Calculated properties

With r2SCAN meta-GGA, we obtain for GaSb (F-43m) with Ge on 3.12% of the Sb sites (5.5×10²⁰ cm⁻³) (periodic array of neutral dopants, at the undoped r2SCAN+rVV10 lattice, no spin-orbit coupling) (remark: the same calculation in HSE06 missed its lab check) a doping-induced increase in optical bandgap of 0.451 eV, a hole Drude effective mass of 0.321 m₀ and a bare plasma energy of 1.54 eV.
Calculations on Ia-3 In$_{2}$O$_{3}$ with 4.8×10²⁰ I atoms/cm³ occupying 1.04% of the O positions (periodic array of neutral dopants, at the undoped r2SCAN lattice, no spin-orbit coupling) with LAK on r2SCAN geometries (remark: the same calculation in HSE06 missed its lab check) yield an optical bandgap increase with E$_{F}$ raised rigidly in the undoped host bands to give the same electron count of 0.821 eV, a Drude effective mass of the dopant-free host with as many conduction electrons, modelled with rigid bands of 0.335 m₀ and an unscreened plasma energy of the undoped host in the rigid-band approximation at the same electron concentration of 1.40 eV.
Calculations on As-doped ZnO (P63mc, 6.25% of Zn sites substituted, 2.6×10²¹ cm⁻³) (periodic array of neutral dopants, at the undoped r2SCAN lattice, site symmetry m, no spin-orbit coupling) with LAK on r2SCAN geometries (remark: the same calculation in HSE06 missed its lab check) yield an optical bandgap increase with E$_{F}$ raised rigidly in the undoped host bands to give the same electron count of 1.965 eV, a Drude effective mass of the dopant-free host with as many conduction electrons, modelled with rigid bands of 0.579 m₀ and an unscreened plasma energy of the undoped host in the rigid-band approximation at the same electron concentration of 2.51 eV.
With LAK on r2SCAN geometries, we obtain for selenium-doped InSb (F-43m) with a dopant concentration of 9.0×10²⁰ atoms/cm³ (6.25% of the antimony replaced) (periodic array of neutral dopants, at the undoped r2SCAN+rVV10 lattice, no spin-orbit coupling) (remark: the same calculation in HSE06 missed its lab check) an optical bandgap increase with E$_{F}$ raised rigidly in the undoped host bands to give the same electron count of 1.071 eV, a Drude effective mass of the dopant-free host with as many conduction electrons, modelled with rigid bands of 0.210 m₀ and an unscreened plasma energy of the undoped host in the rigid-band approximation at the same electron concentration of 2.43 eV.
Calculations on Ia-3 In$_{2}$O$_{3}$ with 9.5×10²⁰ Re atoms/cm³ occupying 3.12% of the In positions (periodic array of neutral dopants, site beside 6 O, at the undoped r2SCAN lattice, site symmetry -3, no spin-orbit coupling) with HSE06 on r2SCAN geometries (remark: this method missed its lab check) yield an optical bandgap increase with E$_{F}$ raised rigidly in the undoped host bands to give the same electron count of 1.213 eV, a Drude effective mass of the dopant-free host with as many conduction electrons, modelled with rigid bands of 0.375 m₀ and an unscreened plasma energy of the undoped host in the rigid-band approximation at the same electron concentration of 1.87 eV.
With LAK on r2SCAN+rVV10 geometries, we obtain for γ-InSe (R3m) doped with As on 3.12% of the Se sites (5.3×10²⁰ cm⁻³) (bulk layered crystal, periodic array of neutral dopants, site beside 3 In (in its layer's lower half, along z), at the undoped r2SCAN+rVV10 lattice, site symmetry 3m, no spin-orbit coupling) (remark: the same calculation in HSE06 missed its lab check; another form is close in energy, and other methods may prefer it) a doping-induced increase in optical bandgap of 0.464 eV.